First-principles data

Calculations on the rubidium tantalum copper phosphide Rb$_{5}$TaCu$_{2}$P$_{4}$ (space group Pc) with DFT-r2SCAN yield a cell volume per atom of 31.9 Å^3/atom.

With r2SCAN+rVV10, we obtain for NaCl-type PrBi a cell volume per atom of 34.7 Å^3/atom.

Calculations on KNa2Sb (space group Fm-3m) with DFT-HSE06 yield a cell volume per atom of 28.8 Å^3/atom.

Calculations on the potassium bismuth titanium oxide KBiTi$_{2}$O$_{6}$ (space group P3) with DFT-HSE06 yield a cell volume per atom of 16.4 Å^3/atom.